At the r²SCAN+D3(BJ) level, ordered FrBa₀.₅Sr₀.₅F₃ [Fm3̄m, No. 225] (-1% biaxial strain in the (111) plane) shows an E_strain of 0.673 meV per atom and an average in-plane stress (σ_xx + σ_yy)/2 (tensile > 0) of -0.461 GPa. According to GFN1-xTB (tight binding), SnGe3 [R-3m] (+3% uniaxial strain along [11-20]) has an E_strain of 4.708 meV per atom and an axial stress under uniaxial loading (tensile positive) of 1.788 GPa.